Computed values

[optB86b-vdW on r2SCAN geometries] tantalum disilicide (P6_222), Ag_{Ta} defect, chemical potentials bounded by the elemental phases or spontaneous vacancy formation, competing compounds not considered (remark: not checked against measurements): E_sol(Ag), Ta-rich, μ_Ag = E_bulk(Ag) = 3.70 eV, E_sol(Ag), Si-rich, μ_Ag = E_bulk(Ag) = 2.33 eV
[optB86b-vdW on r2SCAN geometries] pentatitanium trisilicide (P6_3/mcm), Al_{Ti} defect, lowest of the nonequivalent sites, elemental-reference or zero-vacancy-energy bounds for the rich limits, equilibrium with other compounds disregarded (remark: not checked against measurements): E_sol(Al), Ti-rich, μ_Al = E_bulk(Al) = 1.20 eV, E_sol(Al), Si-rich, μ_Al = E_bulk(Al) = -0.04 eV